Computed values

When ZnBi₂O₆ (zinc bismuth oxide) [P4₂/mnm] (+3% biaxial strain in the (001) plane) is calculated with PET-OMat-S (machine-learned potential), the mean atomic volume is 14.1 Å3/atom.